DFT results

formula & symmetry & system & method & result \\
\hline
Si (silicon) & - & In–vacancy complex (In$_{Si}$–V$_{Si}$), charge -1, spin 1, about D3d symmetry, nucleus: Si with 4 Si at 2.35 to 2.36 Å, 3.91 Å from the atom with the most spin, mean of 12 alike & r2SCAN on HSE06 geometries & ∫(ρ↑ − ρ↓) dV over the atom's Voronoi cell 0.019 electrons \\
4H-SiC & P63mc & B on C's site next to N on C's site, 4H polytype, charge +1, spin 1/2, on the hexagonal site of C and the quasi-cubic site of C, about C1 symmetry, nucleus: Si with 3 C at 1.89 to 1.90 Å and 1 B at 1.92 Å, 1.92 Å from the atom with the most spin & HSE06 hybrid DFT & ∫(ρ↑ − ρ↓) dV over the atom's Voronoi cell 0.003 electrons; s-orbital spin population in the atom's PAW sphere -0.002 electrons; atomic p spin population ρ$_{p}$ (PAW sphere) -0.004 electrons; d-orbital spin population in the atom's PAW sphere 0.006 electrons \\